Computed values

With PBEsol, we obtain for Mg6SnO8 (Fm-3m) (+1.5% biaxial strain in the (001) plane, other dimensions held) a theoretical smallest direct gap of 3.566 eV.
With r2SCAN, we obtain for Ca2ScAgS4 (P2/m) a theoretical smallest direct gap of 1.177 eV.